formula  case  theory  remark  magnetic moment of the Mn impurity [μ_B]
Mn solute at the Σ19(116)[1-10] symmetric tilt GB in bcc Mo  dopant on Mo site, 1.63 dopant atoms/nm²  LDA  the functionals differ on the solute's moment  0.00
fluorite CoSi$_{2}$ Σ11 (113)[1-10] symmetric tilt boundary with Mn replacing Co  2.13 at/nm² of solute  r2SCAN  the functionals differ on the solute's moment  1.80
Mn at the (10-11)[1-210] symmetric tilt grain boundary in hcp Ru  substituting for Ru, 2.53 solute atoms per nm²  r2SCAN  the functionals differ on the solute's moment  2.95
Mn at the Σ7(321)[-111] symmetric tilt GB in fcc Rh  dopant on Rh site, 3.7 dopant atoms/nm²  LDA  -  2.92
Mn-on-Mo substitutional defect at a C11b MoSi$_{2}$ (112)/[1-10] symmetric tilt boundary  1.22 at/nm² of solute  PBEsol  the functionals differ on the solute's moment  0.00
Mn at the Σ3 (111)[1-10] symmetric tilt grain boundary (coherent twin) in fcc Cu  substituting for Cu, 1.51 solute atoms per nm²  LDA  the solute's site lies off the boundary plane  3.37
θ-CuAl$_{2}$ (101)[010] symmetric tilt grain boundary with Mn replacing Al  1.08 at/nm² of solute  LDA  a lower structure of the clean boundary exists  3.29
NiAl (CsCl structure) Σ3 (111)[1-10] STGB containing Mn substituted for Ni  1.76 at/nm² of solute  LDA  -  1.88
Mn substituting for Ru at the Σ3 (111)[1-10] symmetric tilt grain boundary in CsCl-type RuAl  1.62 solute atoms per nm²  LDA  -  2.10